ScInTiO5 (space group Pnma), (100) surface
functional: DFT (r2SCAN)
E_surf: 0.95 J/m2

cobalt monoaluminide (CoAl) (space group Imma, orthorhombic), (001) surface plane
functional: DFT (r2SCAN)
E_surf: 1.95 J/m2

(10-11)-oriented In2C3N6 surface (space group R-3c, rhombohedral)
functional: r2SCAN+rVV10
E_surf: 0.80 J/m2

(10-10)-oriented Pt3Np surface (space group P63/mmc, hexagonal)
functional: DFT-PBEsol
E_surf: 1.74 J/m2

Y2Au (space group Pnma), (001) surface
functional: DFT (r2SCAN)
E_surf: 1.18 J/m2

magnesium monosulfide (MgS) (space group P63/mmc, hexagonal), (11-28) surface plane
functional: DFT (r2SCAN)
E_surf: 0.76 J/m2

(100)-oriented Ba3Ti2O8 surface (space group C2/m, monoclinic)
functional: r2SCAN+U+rVV10
E_surf: 0.46 J/m2

(112)-oriented Rh2TiHf surface (space group I4/mmm, tetragonal)
functional: DFT (r2SCAN)
E_surf: 1.59 J/m2

(110)-oriented NiLu2Ge6 surface (space group C2/m, monoclinic), treated as non-magnetic
functional: r2SCAN+rVV10
E_surf: 1.47 J/m2

Ca5As3 (space group P63/mcm), (10-12) surface
functional: r2SCAN+rVV10
E_surf: 0.79 J/m2

(01-17)-oriented Al2Mg2Si6C7O3 surface (space group P-3m1, trigonal)
functional: r2SCAN+rVV10
remark: may be polar
E_surf: 2.97 J/m2

(100)-oriented Bi2Sr4Te surface (space group I-42d, tetragonal)
functional: DFT (r2SCAN)
remark: may be polar
E_surf: 0.70 J/m2

(10-1)-oriented Pb3Pd5 surface (space group P2/c, monoclinic)
functional: DFT (r2SCAN)
remark: perhaps lowered by a distortion
E_surf: 0.88 J/m2

(10-14)-oriented Hf16Zn15GeO48 surface (space group R3, rhombohedral)
functional: DFT (r2SCAN)
E_surf: 1.41 J/m2

CaGa2O4 (space group P21/c), (10-1) surface
functional: DFT (r2SCAN)
E_surf: 1.19 J/m2

Ta6BCN (space group P312), (2-1-12) surface
functional: DFT (r2SCAN)
E_surf: 3.06 J/m2